Computed values

CdHgSeTe in P3m1, neutral Hg-on-Te antisite (next to 1 Cd and 3 Hg), 32-atom cell / r2SCAN / calculated energy separation between the highest filled and lowest empty states 0.102 eV
Pb6S5Te in P2/m, Sb substituting for Te, 1 in 4 / PBEsol / calculated energy separation between the highest filled and lowest empty states 0.000 eV